Calculated properties

At the learned potential, on a structure that it relaxed and DFT didn't level, the (031) surface plane of In2Ba3As4 in Pnnm, No. 58 shows a MLIP adsorption energy of O (MLIP-relaxed structure, no DFT relaxation) of -0.33 eV, a MLIP adsorption energy of S (MLIP-relaxed structure, no DFT relaxation) of -1.24 eV and an oxygen adsorption energy minus sulfur adsorption energy from a machine-learning force field (MLFF), on an MLFF-optimised structure not optimised by DFT of 0.90 eV.

According to learned potential, on a structure that it relaxed and DFT didn't, the (001) surface plane of Hf2CsTe3Se in P21/m, No. 11 has a MLIP adsorption energy of O (MLIP-relaxed structure, no DFT relaxation) of 0.79 eV, a MLIP adsorption energy of H2O at the MLIP-relaxed geometry, without DFT relaxation of -0.75 eV and an E_ads(O) − E_ads(H2O) (ML potential energies and geometry, not DFT-relaxed) of 1.54 eV.

At the learned potential, on a structure that it relaxed and DFT didn't level, the (010) surface of Sn4Os3O14 in Cmmm shows a MLIP adsorption energy of O (MLIP-relaxed structure, no DFT relaxation) of 0.36 eV, a MLIP adsorption energy of Cl (MLIP-relaxed structure, no DFT relaxation) of -1.38 eV and an oxygen adsorption energy minus chlorine adsorption energy from a machine-learning force field (MLFF), on an MLFF-optimised structure not optimised by DFT of 1.74 eV.

According to learned potential, on a structure that it relaxed and DFT didn't, the (010) surface plane of Pt3Ge in Cmcm, No. 63 (slab: large) has a MLIP adsorption energy of O (MLIP-relaxed structure, no DFT relaxation) of 1.79 eV, a MLIP adsorption energy of OH at the MLIP-relaxed geometry, without DFT relaxation of -0.32 eV and an E_ads(O) − E_ads(OH) (ML potential energies and geometry, not DFT-relaxed) of 2.11 eV.